Simulation summary

We ran r2SCAN on SrNiN (Pnma) and found that its elastic constant (C44) is 47.6 GPa, its elastic constant (C55) is 41.1 GPa and its elastic constant (C66) is 37.7 GPa.

We ran r2SCAN on Zr3Rh2CuAl3 (P-62m) and found that its elastic constant (C11) is 238 GPa, its elastic constant (C12) is 88.0 GPa, its elastic constant (C13) is 130 GPa, its elastic constant (C33) is 184 GPa and its elastic constant (C44) is 94.1 GPa.

When Ba3Lu2IrO9 (P-3m1) is calculated with r2SCAN, the electrons per atom (filled shells, Ba 5p) is 5.9, the band centre from the valence band top (filled shells, Ba 5p) is -11.13 eV, the electrons per atom (filled shells, Lu 5d) is 1.4, the band centre from the valence band top (filled shells, Lu 5d) is -2.60 eV, the electrons per atom (filled shells, Lu 4f) is 14 and the band centre from the valence band top (filled shells, Lu 4f) is -1.54 eV.

We ran r2SCAN on TaNiAu2 (P4mm) and found that its quadrupole coupling size (Ni) is 4.77 MHz and its highest NQR line (Ni) is 2.39 MHz.

We ran r2SCAN on CrMnCoGa (F-43m) and found that its wavelength (dip in reflectance) is 450 nm and its reflectance (dip in reflectance) is 45 %.

We ran r2SCAN+U+rVV10 on Rb2MnSnI6 (R-3) and found that its electron mass (in the ab plane) is 0.47 m_e and its electron mass (along c) is 0.46 m_e.

When chalcopyrite InAlAs2 (I-42d) is calculated with r2SCAN+rVV10, the quadrupole coupling size (Al) is 1.00 MHz, the highest NQR line (Al) is 0.300 MHz, the field gradient Vzz (As) is -4.69 ×10²¹ V/m², the field gradient's asymmetry (As) is 0.71, the quadrupole coupling size (As) is 35.3 MHz and the highest NQR line (As) is 19.1 MHz.

We ran r2SCAN on Sr2AgGa2 (Amm2) and found that its mean Bader charge (Sr) is 1.31 e, its mean Bader charge (Ag) is -0.81 e and its mean Bader charge (Ga) is -0.90 e.

When Zr3Pd2Si4 (C2/m) is calculated with r2SCAN, the formation energy is -0.87 eV/atom.

When Pb4O(PO4)2 (P21/c) is calculated with r2SCAN, the calculated least direct gap is 3.90 eV and the calculated band gap with spin-orbit coupling is 3.46 eV.

We ran r2SCAN+rVV10 on SmPuSbI2 (P3m1) and found that its formation energy is -1.41 eV/atom.

We ran r2SCAN+rVV10 on CsAg2TiCl8 (P-1) and found that its distance to the next valence band of its spin is 0.19 eV.

When C19H14N2 (P-1) is calculated with r2SCAN+rVV10, the nearest neighbours (C–H) is 1.08 Å, the nearest neighbours (C–N) is 1.16 Å and the nearest neighbours (C–C) is 1.38 Å.

When Ga4GeSe7 (Pc) is calculated with r2SCAN+rVV10, the mean electron effective mass is 0.30 m_e.

We ran r2SCAN+rVV10 on CsCePdS3 (P21/m) and found that its states at the Fermi level is 0.23 per eV per atom.

We ran r2SCAN+rVV10 on Rb4TlLa3S8 (R-3m) and found that its nearest neighbours (Tl–S) is 2.83 Å, its nearest neighbours (La–S) is 2.89 Å and its nearest neighbours (Rb–S) is 3.32 Å.

When YbMoO4Cl (P-1) is calculated with r2SCAN, the site moments (Yb) is 0.92 μB and the site moments (Cl) is 0.04 μB.

We ran r2SCAN on ZrTa4Nb (P-3m1) and found that its unscreened plasma energy of free electrons is 6.63 eV, its least unscreened plasma energy over polarisations is 6.43 eV, its lowest plasmon is 20.00 eV, its plasmonic quality −ε1/ε2 at 633 nm is 1.0, its sunlight absorbed by an opaque piece is 30 % and its daylight through a 10 nm film is 47 %.

We ran r2SCAN on Ho5Zr3Ni16As12 (P-62m) and found that its nearest neighbours (Ni–As) is 2.25 Å, its nearest neighbours (Zr–As) is 2.65 Å and its nearest neighbours (Ho–As) is 2.92 Å.

We ran r2SCAN+rVV10 shifted to the HSE06 gap on Sr2GeTe2S2 (P21/m) and found that its refractive index at 589 nm (along b) is 2.65, its refractive index at 589 nm (perpendicular to the bc plane) is 2.74 and its refractive index at 589 nm (along c) is 3.55.

We ran r2SCAN on NdRh2B2C (I4/mmm) and found that its mean interband ε2 from 800 to 2500 nm is 22.

When YHf2Ga2 (P4/mbm) is calculated with r2SCAN, the electrons per atom (filled shells, Y 4d) is 2.1, the band centre from the Fermi level (filled shells, Y 4d) is -1.43 eV, the electrons per atom (filled shells, Hf 5d) is 3.0, the band centre from the Fermi level (filled shells, Hf 5d) is -1.56 eV, the electrons per atom (filled shells, Ga 4s) is 1.1 and the band centre from the Fermi level (filled shells, Ga 4s) is -6.64 eV.

When PdBrF (R-3m) is calculated with r2SCAN+rVV10 shifted to the HSE06 gap, the refractive index at long wavelengths is 2.22, the electronic permittivity is 4.95, the refractive index at 589 nm is 2.43, the birefringence at long wavelengths is 0.138, the birefringence at 589 nm is 0.200 and the onset of direct absorption at 1 per μm is 2.60 eV.

We ran r2SCAN on SrCaPd5As2 (P4/mmm) and found that its calculated band gap is 0.00 eV.

When Hg2TeI (Ima2) is calculated with r2SCAN+rVV10, the states at the Fermi level per eV per atom of its element (Hg 5d) is 0.002, the states at the Fermi level per eV per atom of its element (Te 5s) is 0.004, the states at the Fermi level per eV per atom of its element (Te 5p) is 0.12 and the states at the Fermi level per eV per atom of its element (I 5p) is 0.037.

We ran r2SCAN on Ba4GeBi (C2/c) and found that its field gradient Vzz (Ge) is 7.61 ×10²¹ V/m², its field gradient's asymmetry (Ge) is 0.21, its quadrupole coupling size (Ge) is 36.1 MHz, its highest NQR line (Ge) is 5.99 MHz, its field gradient Vzz (Bi) is 16.6 ×10²¹ V/m² and its field gradient's asymmetry (Bi) is 0.51.

We ran r2SCAN+rVV10 on C5H11NO2 (P21/c) and found that its electrons per atom (filled shells, N 2p) is 4.2 and its band centre from the valence band top (filled shells, N 2p) is -4.30 eV.

When LaNb7O12 (P21/c) is calculated with r2SCAN, the shear modulus is 95.7 GPa, the Young's modulus is 244 GPa, the Poisson ratio is 0.27, the density is 6.53 g/cm³, the hydrostatic bulk modulus is 179 GPa and the universal anisotropy index is 0.25.

We ran r2SCAN on Ti2Ni9Ge (P4/mmm) and found that its formation energy is -0.39 eV/atom.

When ZrSeS (Pmn21) is calculated with r2SCAN+rVV10, the volume is 24.8 Å³/atom.

We ran r2SCAN on Sc3PtSn3 (C2/m) and found that its states at the Fermi level per eV per atom of its element (Sc 3d) is 0.80, its states at the Fermi level per eV per atom of its element (Pt 5d) is 0.19, its states at the Fermi level per eV per atom of its element (Sn 5s) is 0.017 and its states at the Fermi level per eV per atom of its element (Sn 5p) is 0.29.

We ran r2SCAN on MnRhPdZn (F-43m) and found that its interband ε2 (0.5 eV) is 51, its interband ε2 (0.75 eV) is 42, its interband ε2 (1 eV) is 35, its interband ε2 (1.25 eV) is 33, its interband ε2 (1.5 eV) is 24 and its interband ε2 (2 eV) is 22.